{"compound": "SrCa5Ir2O12", "space_group": "P1, No. 1", "method": "SOGGA", "max. atomic spin moment ms [μB]": 1.559}
{"compound": "cubic perovskite TlNiF3", "method": "PBEsol", "max. atomic spin moment ms [μB]": 1.554}
{"compound": "LuVNO", "space_group": "P4/mmm, No. 123", "system": "ε_biax = +4.5% in the (001) plane", "method": "TASK", "max. atomic spin moment ms [μB]": 2.495}
{"compound": "FeSbO4", "space_group": "I41md, No. 109", "system": "ε_biax = -2.4% in the (001) plane", "method": "HSE03", "remark": "doubtful: the result may have an error that comes from the set-up or the analysis", "max. atomic spin moment ms [μB]": 4.127}